Computed values

When an O atom (bonded to 3 In; 3.29 Å from the defect) at interstitial H (charge -1; as H on metal; nearest metals In at 1.9 Å, In at 2.0 Å, Ga at 3.2 Å, Ga at 3.3 Å and Ga at 3.4 Å) in amorphous InGaZnO4 is calculated with HSE06 on r2SCAN geometries (remark: such values missed their lab check; a learned potential made the glass; usually not the lowest form at this charge; includes a lasting rearrangement of the glass), the C_Q (e²qQ/h) of ¹⁷O is 5.00 MHz.